Q: What does PBEsol give for an anatase TiO$_{2}$ supercell of 16 formula units with 1 Sc and 1 Sb substituting for Ti (lowest-energy arrangement found, stress-free, space group Pm, axes of the ideal anatase cell with a ≤ b, single domain at 0 K, clamped strain) (remark: the same calculation in r2SCAN+rVV10 missed its lab check; the cell is polar, so this may be a frozen ferroelectric's response)?
A: The effective dielectric constant along the a axis over a ±1 MV/cm field range is 68.2, the a-axis polarisation induced by a field of 1 MV/cm is 5.95 μC/cm2 and the a-axis stored energy density U at 1 MV/cm is 2.75 J/cm³.

Task: estimate the LDA result for (Y, Nb) co-doped SrZrO$_{3}$ perovskite (1 Y and 1 Nb on Zr sites per 8 f.u.) (lowest-energy arrangement among those sampled, no residual stress, space group P$\bar{1}$, pseudocubic axes a ≤ b ≤ c, single domain, 0 K, constant-strain conditions) (remark: not checked against measurements).
Answer: effective dielectric constant along the a axis over a ±1 MV/cm field range 48.8, a-axis polarisation induced by a field of 1 MV/cm 4.24 μC/cm2 and a-axis stored energy density U at 1 MV/cm 2.10 J/cm³

Task: estimate the PBEsol result for Cd-substituted perovskite BaTiO$_{3}$ (1 Cd on Ba sites per 8 formula units) (stress-free, space group Amm2, pseudocubic axes a ≤ b ≤ c, single domain at 0 K and fixed strain) (remark: the same calculation in r2SCAN+rVV10 missed its lab check; functionals give different space groups; the cell is polar, so this may be a frozen ferroelectric's response).
Answer: effective dielectric constant along the a axis over a ±1 MV/cm field range 172, a-axis polarisation induced by a field of 1 MV/cm 15.13 μC/cm2 and a-axis stored energy density U at 1 MV/cm 4.77 J/cm³

Q: What does r2SCAN+rVV10 with PBEsol's Born charges and ε∞ give for rutile TiO2 with 4 P for Ti and 1 Ti vacancy in 16 formula units (lowest arrangement found, stress-free, space group P1, the ideal rutile cell's axes a ≤ b, single domain at 0 K and fixed strain) (remark: this method missed its lab check; the rutile cell can't hold a distortion that may lower it; the cell is polar, so this may be a frozen ferroelectric's response; undoped rutile TiO2 comes out much too soft)?
A: The effective dielectric constant along the a axis over a ±1 MV/cm field range is 32.5, the field-induced polarization along a at 1 MV/cm (stiffer sense) is 2.78 μC/cm2, the W$_{st}$ (1 MV/cm, E ∥ a, stiffer sense) is 1.39 J/cm³, the polarization change ΔP along a under 1 MV/cm applied in the dielectrically softer sense is 2.80 μC/cm2 and the energy storage density at 1 MV/cm along the a axis, in the softer sense is 1.40 J/cm³.

Task: estimate the LDA result for perovskite SrTiO3 with 4 Ba for Sr in 8 formula units (one quasi-random cell, (110) film clamped to the lattice of SrRuO3, space group Ama2, pseudocubic axes a ≤ b, single domain at 0 K and fixed strain) (remark: the same calculation in r2SCAN+rVV10 missed its lab check; functionals give different space groups; for one orientation of the dopants; seems to include a switch that may be irreversible; the cell is polar, so this may be a frozen ferroelectric's response; omits the quantum motion that keeps real SrTiO3 non-polar).
Answer: out-of-plane differential permittivity averaged over fields from −1 to +1 MV/cm 304, induced polarization along the film normal at E = 1 MV/cm (stiffer bias polarity) 8.29 μC/cm2 and ESD (1 MV/cm, field normal to film, stiffer sense) 3.60 J/cm³

Task: estimate the r2SCAN+rVV10 with PBEsol's Born charges and ε∞ result for La/K co-doped perovskite SrZrO$_{3}$ (1 La_Sr + 1 K_Sr per 8 f.u.) (most favorable arrangement found, cell and ions relaxed, space group Pm, pseudo-cubic axes with a ≤ b ≤ c, monodomain fixed-strain response at 0 K) (remark: not checked against measurements; the cell is polar, so this may be a frozen ferroelectric's response).
Answer: dielectric constant along b between fields of ±1 MV/cm 35.1, polarization change ΔP along b under a field of 1 MV/cm applied in the stiffer sense 3.01 μC/cm2, W$_{st}$ (1 MV/cm, E ∥ b, stiffer sense) 1.50 J/cm³, change in polarization on applying 1 MV/cm along the softer of the ±b directions 3.02 μC/cm2 and W$_{st}$ (1 MV/cm, E ∥ b, softer sense) 1.50 J/cm³